GeN4Si2 (space group Imma) was studied in PBE+D2 (remark: doubtful: it includes the strain energy of another functional's geometry), where its ΔE_mix vs. Fd-3m Ge3N4 and Fd-3m Si3N4 equals 66.36 meV per atom.

Within PBE+D2, ordered Si2.5Ge0.5N4 (space group R-3m) (remark: doubtful: it includes the strain energy of another functional's geometry) is found to have a ΔE_mix vs. Fd-3m Ge3N4 and Fd-3m Si3N4 of 38.85 meV per atom.

Within LDA, spinel Ge2N4Si (remark: doubtful: it includes the strain energy of another functional's geometry) is found to have a ΔE_mix vs. Fd-3m Ge3N4 and Fd-3m Si3N4 of 81.37 meV per atom.